Simulation summary

[DFT (r2SCAN)] BaGd2O4 (Pnma), (100) surface: surface energy γ = 0.93 J/m2
[DFT (r2SCAN)] Y2PdGa (P21/m), (111) surface: surface energy γ = 1.13 J/m2